First-principles data

* Ga$_2$AlN$_2$P (No. 156), neutral vacancy on the N sublattice (next to 3 Al and 1 Ga), 24-atom cell: WC density of states within about 0.4 eV of the Fermi energy 0.170 states/eV per atom
* ScGe$_3$ (No. 63), neutral vacancy on the Ge sublattice (site 2 of 3), 32-atom cell, Ge-rich: r²SCAN E$_{form}$ 1.3 eV
* NbNi$_5$ (No. 2): PBEsol cell volume per atom 11 Å3/atom
* TaCo$_2$ (No. 227), Cr atom occupying a Co lattice site, 1 in 16: HSE06 (remark: doubtful) energy of substitution 0.0 eV
* Cu$_4$ZnAl$_3$ (No. 51): HSE03 density of states within about 0.4 eV of the Fermi energy 0.172 states/eV per atom
* triiron silicide (No. 225), Pd atom occupying a Fe lattice site (next to 8 Fe), 4.17% Pd: PBEsol density of states within about 0.4 eV of the Fermi energy 0.918 states/eV per atom, spin polarization near the Fermi level 14.86 %, net spin magnetic moment per cell 36.52 μ_B, maximum spin magnetic moment on a single atom 2.492 μ_B
* Y$_4$AuCu$_2$Zn (No. 166): LDA calculated band gap 0.0 eV
* RuPd$_7$Pt (No. 44): vdW-DF2 (remark: doubtful) density of states within about 0.4 eV of the Fermi energy 1.479 states/eV per atom, maximum spin magnetic moment on a single atom 2.153 μ_B, formation energy referenced to the I4/mmm phases of RuPt$_8$ and RuPd$_8$ -6.457 meV per atom